r²SCAN+D4 run on PtHfTe₄ [Pmn2₁, orthorhombic] finished: mass density = 8.22 g/cm3
r2SCAN meta-GGA run on Bi15GaO24 [P1], (12-1) surface finished: surface energy = 0.22 J/m2
HSE06, as a correction to r²SCAN+rVV10 run on (001)-oriented CuIn₂AsTe₂ surface [I4̄m2, tetragonal] finished: IP_HSE06 = 5.03 eV, depth of the HSE06 conduction band edge below the vacuum level at the most stable surface = 4.24 eV
r²SCAN+rVV10 run on (0001)-oriented vanadium diselenide surface [P6₃/mmc, hexagonal] finished: surface energy = 0.21 J/m2
r2SCAN meta-GGA run on LiY3Al2 [P-3m1] finished: atomic volume = 24.3 A^3/atom
r²SCAN+rVV10 run on Ag2Te2Se [R-3m], (11-1) surface finished: surface energy = 0.45 J/m2
HSE06 hybrid DFT run on TlCuHfSe3 [Pnma] finished: calculated band-gap energy = 1.25 eV
r²SCAN+rVV10 run on (310)-oriented In₅Bi₂Te surface [I4/mcm, tetragonal] finished: WF = 4.35 eV